First-principles data

r²SCAN run on orthorhombic MgOsB2 (011) (space group #62) finished: workfunction = 3.42 eV
r²SCAN+rVV10 run on triclinic Mg8MoSn7Sb15I (space group #1) finished: total magnetic moment per atom = 0.00 μ_B/atom
r²SCAN+rVV10 run on tetragonal Nd4Bi3Te (space group #139) finished: elongation of the Wulff polyhedron = 1.02, equilibrium morphology flatness = 1, area-weighted mean surface energy from the Wulff construction = 0.64 J/m^2, E_form (5 nm NP) = -1.161 eV/atom, ECS sphericity = 0.81
G0W0 with spin-orbit coupling run on vacancy-ordered double perovskite Cs2HfI6 finished: calculated band-gap energy = 3.82 eV
r²SCAN run on monoclinic EuBO3 (space group #14) finished: formation enthalpy = -2.99 eV/atom
r²SCAN run on tetragonal Ga2GeS (space group #122) finished: volume = 22.1 Å^3/atom
r²SCAN+rVV10 run on orthorhombic Mg7Zn8AlOF31 (space group #35) finished: incompressibility = 116 GPa
GGA-PBEsol run on monoclinic SrCaY8Th2C15 (space group #10) finished: incompressibility = 92 GPa
r²SCAN+rVV10 run on cubic KIr4Sb12 (space group #204) finished: crystal density = 9.19 g/cc, energy of cohesion = 4.23 eV/atom, N(E_F) = 0.475 per eV per atom
r²SCAN run on Ni2CuB2 (space group P-3m1) finished: incompressibility = 179 GPa
HSE run on monoclinic Cu23ZnAs7PoS32 (space group #8) finished: calculated band-gap energy = 1.18 eV
r²SCAN run on rhombohedral Ta3CdP2S2 (space group #166) finished: crystal density = 8.89 g/cc, energy of cohesion = 5.65 eV/atom, N(E_F) = 0.356 per eV per atom
r²SCAN+rVV10 run on Ag3TaTe4 (space group P-43m) finished: crystal density = 6.55 g/cc, decomposition energy ΔE_d (compound minus competing phases) = -5 meV/atom, energy of cohesion = 3.67 eV/atom
r²SCAN run on trigonal Ni12Zn9Sn2Ge (space group #164) finished: formation enthalpy = -0.20 eV/atom
the study of adsorption in HSE06+D4 (starting from r²SCAN's structures) run on monoclinic ZnGeO3 (001) (space group #15) (remark: at this coverage) finished: H* adsorption energy ΔE_ads (hybrid DFT, HSE06+D4) = 1.29 eV
r²SCAN run on orthorhombic SrYSc4Ga2Si2S2 (space group #63) finished: shear modulus of elasticity = 49 GPa, Young's modulus of elasticity = 121 GPa
r²SCAN run on rhombohedral La2Ni3 (space group #166) finished: formation enthalpy = -0.20 eV/atom
GGA-PBEsol run on Ta7Nb2Cd3P6S6 (space group P-62m) finished: formation enthalpy = -0.96 eV/atom
r²SCAN+U run on monoclinic MnTi3O8 (space group #10) finished: incompressibility = 187 GPa
r²SCAN+D4 run on trigonal Cu2TiTe4 (space group #164) finished: incompressibility = 29 GPa
r²SCAN+U run on Ca7BeMn8Te8O48 (space group P3) finished: volume = 12.4 Å^3/atom
r²SCAN+rVV10 run on Sr3Th3F16 (space group P31m) finished: total magnetic moment per atom = 0.00 μ_B/atom
r²SCAN+rVV10 run on trigonal Ir2N (space group #164) finished: calculated band-gap energy = 0.00 eV
r²SCAN run on tetragonal LiBaAgSnS4 (space group #82), face: (0 0 1) finished: area-weighted mean surface energy from the Wulff construction = 0.46 J/m^2, percentage of total facet area from the dominant form in the equilibrium morphology = 45 %, equilibrium morphology flatness = 1, elongation of the Wulff polyhedron = 1.15, ECS sphericity = 0.91, E_form (5 nm NP) = -1.098 eV/atom
r²SCAN, against HSE06's band edges run on HfZrO2S2 (space group P21), P on S's site finished: E_C − E_D = 2.49 eV, E_A − E_V = 1.24 eV, defect PL peak position = 1.94 eV, classical barrier for nonradiative carrier capture = 2.05 eV
r²SCAN run on K2HfO3 (space group Cmcm) finished: total magnetic moment per atom = 0.00 μ_B/atom
r²SCAN run on Ba8Ca3HgSe4O24 (space group Pm-3m), (100) surface finished: γ_surf = 0.89 J/m^2
band alignment in G0W0 (on r²SCAN's bands) run on cubic K4Na4Tl3InAl4F24 (110) (space group #215) (remark: about 1.4 eV less on a face of like energy) finished: G₀W₀ ionization energy (IE) of the lowest-energy facet = 7.64 eV, EA (G0W0, most stable surface) = -0.09 eV
r²SCAN run on orthorhombic Ba16LaCu7TaTe7O48 (space group #65) finished: shear modulus of elasticity = 62 GPa, Young's modulus of elasticity = 160 GPa
r²SCAN run on LaYO3 (space group R-3), (11-20) surface finished: γ_surf = 1.04 J/m^2
r²SCAN+rVV10 run on hexagonal Na3SeS2 (10-11) (space group #189) finished: γ_surf = 0.41 J/m^2
r²SCAN run on trigonal Co2GaSnGe (space group #156) finished: crystal density = 8.56 g/cc, energy of cohesion = 3.88 eV/atom, N(E_F) = 0.337 per eV per atom